Computed values

| crystal | symmetry | system | theory | remark | result |
|---|---|---|---|---|---|
| Ti2WGe2 | P4/mbm | - | HSE06 hybrid DFT | - | calculated bandgap energy 0.00 eV |
| ordered Hf0.5Ti0.5As0.5Sb0.5 | P3m1 | P3m1-ordered, unlike-pair fraction 25% | HSE12 | doubtful: it includes the strain energy of another functional's geometry | energy relative to the ordered P63mc structure -55.02 meV per atom |
| Zr4Cu4Si3Ge | Pm | - | HSE06 hybrid DFT | - | formation enthalpy -0.71 eV atom⁻¹ |
| LiAsO2 | P21/m | - | rev-vdW-DF2 | - | cell volume per atom 13.1 Å3/atom |
| Ti2NbRu3 | Amm2 | at the lattice parameters of Ti2NbCo3 | DFT (PBEsol) | - | mean nearest-neighbor separation 2.583 Å; Ru-site bond length averaged over the 12 nearest neighbours 2.636 Å |
| K2AgRhCl6 | Fm-3m | - | r2SCAN meta-GGA | - | cell volume per atom 24.8 Å3/atom |
| C6H2F4O2 | P2_1/c | (010) in-plane biaxial strain of +3% | r2SCAN+D3(BJ) | doubtful; without LO-TO splitting | highest Γ-point phonon frequency 3495 cm^-1 |
| TiWMoCo | Imm2 | -0.5% strain applied along the [010] axis | PET-OMat-S (machine-learned potential) | - | cell volume per atom 14.7 Å3/atom |
| Nb8Fe | Fmmm | - | WC | - | average DOS within approximately ±0.2 eV of the Fermi level 1.021 states/eV per atom |
| Sn6CSe2 | C2/m | - | DFT (PBEsol) | - | cell volume per atom 23.7 Å3/atom |
| Xe | Fmmm | - | rev-vdW-DF2 | - | cell volume per atom 66.2 Å3/atom |
| Pd2Zn3 | P-3m1 | - | SevenNet-0 (machine-learned potential) | - | cell volume per atom 16.6 Å3/atom |